Calculated properties

orthorhombic Pd5Al3 (space group Pbam), gallium at the aluminum position (Ga_{Al}) (8-fold site), 1 in every 12 substituted
functional: r2SCAN+SOC
density of states within about 0.4 eV of the Fermi level: 0.321 states/eV per atom

Pt4Ni5, slab model of the (100) surface, around 8 Å thick, {110} surface in the parent cubic setting, substitutional Cu on the outermost Ni sites
functional: HSE06
remark: doubtful: the cells may be in different spin or electronic states, so their differences needn't come from the stated change
density of states within about 0.2 eV of the Fermi level: 0.255 states/eV per atom
spin polarisation near the Fermi level: 11.82 %
largest spin moment on one atom: 1.324 μB

NiAuSnSb (space group P3m1), (11-20) surface, 6.2 Å film
functional: LDA
density of states within about 0.2 eV of the Fermi level: 0.711 states/eV per atom

tetragonal ordered Mg0.25Cd0.25Zn0.5Se (space group I-42m), copper at the magnesium position (Cu_{Mg}), 1 in every 5 substituted
functional: SCAN+rVV10
net spin moment of the cell: 0.999 μB
largest spin moment on one atom: 0.312 μB

(010) orthorhombic Tl2PdClBr3 surface (space group Amm2), film 15.2 angstroms in thickness
functional: PBEsol
ionization energy: 4.90 eV

(010) monoclinic Sc2Ag2SnS6 surface (space group C2/m), film 16.7 angstroms in thickness
functional: HSEsol
ionization energy: 5.66 eV

rhombohedral CaAg4ZnGa2 (space group R-3m)
functional: HISS
calculated band gap: 0.00 eV

MgYAuCu, (110) film, about 7 Å thick, with Ag for the outermost Au
functional: r²SCAN
remark: doubtful
density of states within about 0.2 eV of the Fermi level: 0.509 states/eV per atom

(101) tetragonal Sc2RuZn2 surface (space group I4/mmm), film 9.4 angstroms in thickness
functional: PBEsol
work function: 3.20 eV

cubic LaFeF6 (space group Fm-3m)
functional: HSE06
magnetic moment: 0.62 μB per atom

(110) tetragonal MnFe2CoNi2 surface (space group P4mm), film 5.2 angstroms in thickness
functional: HSE06
remark: doubtful
spin polarisation near the Fermi level: -16.36 %

shandite-type Pd3Pb2Se2
functional: PBEsol
density of states within about 0.4 eV of the Fermi level: 0.392 states/eV per atom

BaCaSi (space group Pnma), (100) surface, 4.2 Å film
functional: HISS+SOC
electron affinity: 1.78 eV

orthorhombic ordered In0.8Al0.2As0.2Sb0.8 (space group Imm2), tin at the antimony position (Sn_{Sb}) (site 2 of 4), 1 in every 12 substituted
functional: HSE06
calculated widest gap near the Fermi level: 0.312 eV
calculated gap between filled and empty levels: 0.000 eV

CaRuO3, slab model of the (001) surface, ~8 Å thick
functional: LDA
work function: 4.43 eV

Mg2RuGa3 (space group R-3m)
functional: r2SCAN+D3(BJ)
density of states within about 0.4 eV of the Fermi level: 0.370 states/eV per atom

rhombohedral BaTi4S8 (space group R-3m)
functional: HSE12s
density of states within about 0.4 eV of the Fermi level: 0.392 states/eV per atom
shear modulus (Hill average): 28.55 GPa
Young's modulus (Hill average): 71.08 GPa
elastic constant C11: 124.7 GPa
elastic constant C12: 26.45 GPa
elastic constant C13: 18.26 GPa

rhombohedral YAgAl4Ge2 (space group R-3m)
functional: HSE06
remark: doubtful: it includes the strain energy of another functional's geometry
formation energy: -0.31 eV per atom

Mn6CN2 (space group P-31m)
functional: r²SCAN
remark: doubtful
shear modulus (Hill average): 103.2 GPa
Young's modulus (Hill average): 259.2 GPa
elastic constant C11: 298.7 GPa
elastic constant C12: 117.3 GPa
elastic constant C13: 103.4 GPa
elastic constant C33: 343.2 GPa

Cd2GeAs4 (space group Pnma), Ga substituting for As (3-fold site), 1 in 16
functional: r²SCAN
lattice constant a: 7.247 Å
lattice constant b: 7.557 Å
lattice constant c: 12.85 Å
mean distance from the doped site to its 3 nearest neighbours: 2.372 Å
change in volume per atom: 1.330 %

Y4AuAl3 (space group P4/mmm), neutral Y vacancy (14-fold site), 32-atom cell, from the pure elements
functional: HSE06
remark: doubtful: it includes the strain energy of another functional's geometry
formation energy: 1.72 eV

Nb4B2SnGe (space group P-6m2)
functional: PET-OMat-S (machine-learned potential)
formation energy: -0.49 eV per atom

cubic TaMnFeSn (space group F-43m)
functional: PET-OMat-S (machine-learned potential)
remark: without LO-TO splitting
highest zone-center phonon: 268 cm⁻¹

ramsdellite TiO2 (space group Pnma), Te substituting for Ti, 1 in 16
functional: PBEsol
substitution energy: 6.91 eV